DFT results

CH<sub>3</sub>CH<sub>2</sub>CH<sub>2</sub>C(ads) → CH<sub>3</sub>CH<sub>2</sub>CHC(ads) + H(ads) on Al/Cu-terminated θ-CuAl<sub>2</sub>(101) by optB88-vdW//rev-vdW-DF2 (remark: the same calculation in rev-vdW-DF2 missed its lab check) → activation energy from the adsorbed reactant 1.00 eV
the reaction Al(CH3)F* → AlF* + CH3* on Rh(100) by harmonic transition-state theory on rev-vdW-DF2 (remark: this method missed its lab check on barriers; no saddle was found on the path) → base-10 logarithm of the forward reaction rate constant in s⁻¹ at 200 °C 12.9, base-10 logarithm of the forward reaction rate constant in s⁻¹ at 300 °C 13.0, base-10 logarithm of the forward reaction rate constant in s⁻¹ at 400 °C 13.1, log10 of the backward rate constant in site⁻¹ s⁻¹ at 300 °C and unit coverages 8.0
aqueous conversion of [ReO3(C2H4O2)(OH)] (distorted trigonal bipyramidal, singlet, ligand bound by 1 carboxyl O, protonated at carboxyl O) to [ReO3(C2H3O2)] (trigonal bipyramidal, singlet, ligand bound by 2 carboxyl O), balanced by liquid water; ligand, in any protonation state: acetate by PBE0-D3(BJ)/SMD//B3LYP-D4 with no outer waters (remark: not checked against measurements) → standard Gibbs free energy change at 25 °C 10.1 kJ mol⁻¹
HI on the methylcyclopentadienyl-modified Ru(0001) slab (initial MeCp surface density 1.9 per nm²), surface cell area 1.59 nm² by rev-vdW-DF2 → Bader net charge Q<sub>ads</sub> -0.06 e, ΔΦ<sub>ads</sub> -0.09 eV, harmonic ν<sub>max</sub> of the adsorbate 1273 cm-1
aqueous Zn(OH)(H<sub>2</sub>O)<sub>2</sub>-TeH + H<sub>3</sub>PO<sub>4</sub> reaction (Zn–Te cleavage, ZnTe cluster model), 3 extra explicit H2O, [etchant] = 1 M, incoming ligand coordinates to the metal first by r²SCAN-D4/SMD//B3LYP-D4 (remark: this method missed its lab check; the change with temperature is unreliable; the metal has fewer neighbors than in many solids, so may react far more easily than its film; the metal may hold too few waters; ωB97M-V's barriers on metals are below measured ones) → common logarithm of the transition-state theory (TST) rate per bond per second in 1 molar etchant at 80 °C 6.0, common logarithm of the transition-state theory (TST) rate per bond per second in 1 molar etchant at 160 °C 7.2
a-InGaZnO (In:Ga:Zn = 2:3:1), O atom (bonded to 1 In, 1 Ga and 1 Zn; 3.14 Å from the defect) at an O vacancy (charge +2; the missing O was bonded to 1 In and 2 Ga; nearest metals In at 1.9 Å, Ga at 2.5 Å, Ga at 2.6 Å, Ga at 3.0 Å and Ga at 3.3 Å) by LAK on r²SCAN geometries (remark: such values missed their lab check; a learned potential made the glass) → C_Q(¹⁷O) -2.09 MHz
Ru(CH3C(O)CHC(CH2)O)(acac) adsorbed on Al/Ru-terminated RuAl(110), acac: acetylacetonate by rev-vdW-DF2 (remark: this method missed its lab check) → ΔE<sub>form</sub> (ref. Ru(s), CH<sub>4</sub>(g), H<sub>2</sub>O(g), H<sub>2</sub>(g)) 9.23 eV
a-SiO<sub>2</sub> bearing 4.1 Si–CH<sub>3</sub> groups per nm², one impact of a neutral 25 eV Ar atom, normal incidence (polar angle 0°), aim point 0.1 Å from the centre of the widest inter-atomic gap at the top, impact parameters 1.83 Å to O 1.7 Å below the top and 1.53 Å to O 2.5 Å below the top, slab temperature 0 K by r²SCAN molecular dynamics (remark: not checked against measurements; the total energy wasn't well conserved; one trajectory, not a mean; a learned potential made the glass) → kinetic energy retained by the reflected argon 1.23 eV, fraction of incident energy retained by the reflected Ar 4.9 %
clean (0001) surface of cobalt, C atom (bonded to 3 H and C; one of 3 alike) of intact adsorbed GaEt3, adsorbed at a surface density of 1.19 × 10¹⁴ per cm² by r²SCAN on r²SCAN+rVV10 geometries (remark: at best metastable, as a reacted form is lower) → ground-state partial charge on C from Bader analysis 0.05 e, Bader charge on core-ionised C, counting the hole's positive charge -1.10 e, number of electrons gained by the adsorbate on core-hole formation from Bader analysis, which overestimates the charge transfer 0.49, initial-state ΔBE(C 1s) range across like atoms (max − min) 0.23 eV
SiO<sub>2</sub> on strained Si<sub>0.5</sub>Ge<sub>0.5</sub>(001) lattice-matched in plane to Si, Si atom (bonded to 1 H at 1.67 Å, 1 O at 1.70 Å, 2 Si at 2.31 to 2.32 Å and 1 Ge at 2.36 Å; bonded to the added H; 2.5 Å into the Si0.5Ge0.5 from the interface) at interstitial H (charge -1; 3.3 Å into the Si0.5Ge0.5 from the interface) in a stack by PBEsol ΔSCF on HSE06 geometries (remark: atoms' shifts narrowly missed their lab check; one small model of the interface; the alloy is an ordered stand-in; the frozen core made Si's shifts 12% too large in test molecules) → Si 2p XPS peak shift towards higher binding energy from the mean peak position inside defect-free Si<sub>0.5</sub>Ge<sub>0.5</sub> -0.46 eV, initial-state contribution to the Si 2p core-level shift relative to the mean line position inside defect-free Si<sub>0.5</sub>Ge<sub>0.5</sub> -0.74 eV, core-hole screening term in the silicon 2p photoemission shift from the mean line inside the Si<sub>0.5</sub>Ge<sub>0.5</sub> before the defect is introduced 0.28 eV
α-GeSe (Pnma, No. 62), Ni<sub>i</sub> center, using elemental reference phases for the atomic chemical potentials by HSE06 (remark: a lower state may be missing; a hybrid suits this metal reservoir poorly; not checked against measurements) → formation energy at the VBM for charge state +2 -0.46 eV, formation energy at the VBM for charge state +1 -0.13 eV
rutile TiO2 (P42/mnm), Au on Ti's site, charge -3 by r2SCAN (remark: such values missed their lab check, which had only other elements) → initial-state Ti 2p BE shift vs. pristine bulk (one atom, 2.9 Å from defect center) -0.36 eV, initial-state Ti 2p BE shift vs. pristine bulk (one atom, 3.0 Å from defect center) -0.35 eV, initial-state Ti 2p core-level shift (CLS) in binding energy vs. pristine bulk, mean over 4 atoms 3.6 Å from the defect centre -0.42 eV
the gas-phase dissociation SeH(hmds) → Se(hmds) + H, hmds: bis(trimethylsilyl)amido by B2GP-PLYP-D3(BJ)//ωB97X-D3(BJ) (remark: not checked against measurements) → bond dissociation energy at 0 K 2.71 eV
beta-Ga<sub>2</sub>O<sub>3</sub> (C2/m, No. 12), Mg<sub>Ga</sub>-C<sub>O</sub> pair, charge 0, spin 1/2, on the O site with 3 Ga at a mean 1.91 Å and the Ga site with 6 O at a mean 2.00 Å, about C1 symmetry, nucleus: O with 3 Ga at 1.84 to 1.91 Å, 2.94 Å from the atom with the most spin by HSE06 → smallest-magnitude principal value of the ¹⁷O hyperfine tensor -16.6 MHz, principal component of A(¹⁷O) with the second-largest magnitude -16.8 MHz, principal component of A(¹⁷O) with the largest absolute value -29.5 MHz, core correction A<sub>1c</sub> to the ¹⁷O Fermi-contact hyperfine coupling 2.99 MHz
cubic Nb (Im-3m, No. 229), free-standing 1.17 nm thick (110) film, 5 atomic layers thick, top surface covered by an ordered nitrogen overlayer at 6.4 atoms nm⁻², T = 300 K, current ∥ [1-1-1] by RPBE on rescaled r²SCAN geometries (remark: not checked against measurements; functionals differ widely on its moments) → G<sub>ball</sub>/W (ΔE<sub>F</sub> = -0.2 eV) 15.5 G₀/nm, G<sub>ball</sub>/W (ΔE<sub>F</sub> = -0.1 eV) 15.9 G₀/nm, G<sub>ball</sub>/W (ΔE<sub>F</sub> = +0.1 eV) 15.0 G₀/nm, G<sub>ball</sub>/W (ΔE<sub>F</sub> = +0.2 eV) 14.7 G₀/nm
fluorinated m-HfO<sub>2</sub>(-111) at a coverage of 18.3 F atoms nm⁻², S atom (bonded to H and C, and to Hf of the surface) of intact adsorbed MeSH, adsorbed at a surface density of 0.76 × 10¹⁴ per cm² by r²SCAN ΔSCF on r²SCAN+rVV10 geometries (remark: not checked against measurements; the surface is metastable, as it has a lower form; a bond of the surface opens) → core-level S 2p3/2 binding-energy shift (relative to S bonded to H and C in gaseous MeSH) 0.58 eV, initial-state part of the S 2p3/2 shift (relative to S bonded to H and C in gaseous MeSH) 2.12 eV, final-state (screening) part of the S 2p3/2 shift (relative to S bonded to H and C in gaseous MeSH) -1.54 eV